Calculated properties

Crystal  Case  Functional  Remark  Result
Rh(C2H4)2Cp/O2/H2 thermal ALD process for Rh on Rh(100)  doses: 10 Pa for 2 s then 100 Pa for 10 s then 100 Pa for 10 s, with 5 s purges  a mean-field microkinetic model on r2SCAN+rVV10//rev-vdW-DF2 (worse than guessing on published processes)  this model missed its lab check; the precursor already loosens a ligand as it lands; the model has no sink for the precursor's carbon, so any that stays limits growth; saturation is unsure, as dense layers rebuild the surface; self-limited growth  net Rh loading per cycle at T = 200 °C 2.0 atoms/nm²; net Rh loading per cycle at T = 300 °C 2.0 atoms/nm²; net Rh loading per cycle at T = 400 °C 2.0 atoms/nm²
thermal ALD of RhAl on Al/Rh-terminated RhAl(110) from Rh(acac)(CO)2, then AlH3(N(CH3)3)  doses: 10 Pa for 2 s then 100 Pa for 10 s, with 5 s purges, acac: acetylacetonate  a mean-field microkinetic model on RPBE//rev-vdW-DF2 (worse than guessing on published processes)  this model missed its lab check; the model has no sink for the precursor's carbon, so any that stays limits growth; saturation is unsure, as dense layers rebuild the surface; the cycles deposit an excess of the co-reactant's metal, with solid Al2O3 favoured; the co-reactant alone keeps depositing its own metal  net Rh loading per cycle at T = 200 °C 0.0079 atoms/nm²; net Rh loading per cycle at T = 300 °C 0.0097 atoms/nm²